Compound	Space group	System	Functional	Remark	Substitutional energy [eV]
NiCuAl2	Fm-3m, cubic	Zn-for-Al substitution (Zn(Al)), site fraction 1/16	rVV10	doubtful: it includes the strain energy of another functional's geometry	0.46
Ca2YCu4Ge4	C2/m	La substituting for Ca, 1 in 6	SOGGA11	doubtful: it includes the strain energy of another functional's geometry	-0.91
Ta4CuTe4Se4	I-4m2, tetragonal	Nb-for-Ta substitution (Nb(Ta)), site fraction 1/8	DFT-HSE06	-	-0.24
tetragonal yttrium disilicide	-	Ca-for-Y substitution (Ca(Y)), site fraction 1/10	N12	-	1.12
Au4Cu5	I4/mmm, tetragonal	Zn-for-Cu substitution (Zn(Cu)) (next to 6 Au and 6 Cu), site fraction 1/15	DFT-PBEsol	-	-0.45
Zr2PtNiGe4	Pm, monoclinic	Sb-for-Ge substitution (Sb(Ge)) (next to 2 Ni and 1 Pt), site fraction 1/16	DFT-r2SCAN	doubtful: it includes the strain energy of another functional's geometry	0.22
SnSiGe2	Amm2, orthorhombic	Sb-for-Si substitution (Sb(Si)), site fraction 1/8	DFT-HSE06	doubtful: it includes the strain energy of another functional's geometry	0.71
V15Ru	Pm-3m, cubic	Cr-for-vanadium substitution (Cr(V)) (site 4 of 4), site fraction 1/30	DFT (LDA)	doubtful: it includes the strain energy of another functional's geometry	-0.08
Ca2PtO4	Pbam, orthorhombic	F-for-O substitution (F(O)) (next to 2 Pt), site fraction 1/16	DFT-r2SCAN	-	-0.67
BaLaPd2Sb2	P-3m1, trigonal	Pb-for-Sb substitution (Pb(Sb)), site fraction 1/8	DFT-r2SCAN	doubtful	1.42
Pt2Te3	C2/m, monoclinic	W-for-Pt substitution (W(Pt)) (next to 3 Pt and 3 Te), site fraction 1/12	DFT-r2SCAN	doubtful: it includes the strain energy of another functional's geometry	1.95
A15 Ta3Sn	-	Cu-for-Ta substitution (Cu(Ta)), site fraction 1/24	DFT-HSE06	-	0.81
Pd2Si	P31m	In substituting for Pd (11-fold site), 1 in 18	DFT (LDA)	doubtful: it includes the strain energy of another functional's geometry	1.57
Y2S2Se	Immm, orthorhombic	P-for-S substitution (P(S)), site fraction 1/14	DFT-HSE06	doubtful: it includes the strain energy of another functional's geometry	3.38
H3Sn2PCO3Cl2	P-1, triclinic	N-for-C substitution (N(C)), site fraction 1/4	r2SCAN+rVV10	-	1.24
yttrium indium oxide	P6_3cm, hexagonal	P-for-O substitution (P(O)) (site 3 of 4), site fraction 1/18	DFT-r2SCAN	-	7.30